We ran r²SCAN with half a core hole on an O atom (neighbours Ga at 1.84 Å (which has 4 O), Ga at 1.86 Å (4 O), Zn at 2.22 Å (5 O)) in reduced-density amorphous InGaZnO4 (ρ = 5.53 g cm⁻³) (pristine, quenched model 1, 1 eV broadening, energies calibrated against the measured ZnO peak) (remark: such values missed their lab check; a learned potential made the glass) and found that its O K-edge absorption threshold (taken at a cross-section of 0.25 Mb) is 532.40 eV, its O K-edge absorption centroid position in the 528–548 eV window is 538.83 eV, its O K-edge XAS peak position (1st of 4 peaks) is 535.3 eV, its O K-edge NEXAFS peak energy (2nd peak out of 4) is 537.4 eV, its E_peak (O K-edge absorption, peak 3 of 4) is 539.6 eV and its O K-edge XANES peak energy (peak 4 of 4) is 545.8 eV.